Q: What does DD-PBE0 on HSE06 geometries give for interstitial Ni in 4H-SiC [P63mc] (4H polytype, charge +1, spin 1/2, about Cs symmetry, nucleus: Ni with 4 C at 1.90 to 2.07 Å and 6 Si at 2.22 to 2.37 Å, part of the defect and with the most spin) (remark: transition-metal guests' couplings missed their lab check; the orbital term is left out, and may be large)?
A: The ⁶¹Ni anisotropic hyperfine interaction constant b (A∥ = a + 2b) is 50.0 MHz.

Q: What does DD-PBE0 on HSE06 geometries give for an interstitial nickel atom in monoclinic HfO2 (charge -1, spin 1/2, about C1 symmetry, nucleus: Ni with 3 O at 1.94 to 2.14 Å and 5 Hf at 2.56 to 2.71 Å, part of the defect and with the most spin) (remark: transition-metal guests' couplings missed their lab check; this charge is never the stable one; the orbital term is left out, and may be large)?
A: The ⁶¹Ni anisotropic hyperfine interaction constant b (A∥ = a + 2b) is 47.9 MHz.

Task: estimate the PBEsol on HSE06 geometries result for a nickel-for-gallium substitution in hexagonal GaN (charge 0, spin 3/2, about C3v symmetry, nucleus: Ni with 4 N at 1.94 to 1.95 Å, part of the defect and with the most spin) (remark: transition-metal guests' couplings missed their lab check; the orbital term is left out, and may be large).
Answer: ⁶¹Ni anisotropic hyperfine interaction constant b (A∥ = a + 2b) 0.61 MHz

Q: What does DD-PBE0 on HSE06 geometries give for a nickel-for-gallium substitution in β-Ga2O3 [C2/m, No. 12] (charge -1, spin 1, on the Ga site with 6 O at a mean 2.00 Å, about Cs symmetry, nucleus: Ni with 6 O at 2.01 to 2.14 Å, part of the defect and with the most spin) (remark: transition-metal guests' couplings missed their lab check; the orbital term is left out, and may be large)?
A: The ⁶¹Ni anisotropic hyperfine interaction constant b (A∥ = a + 2b) is 3.95 MHz.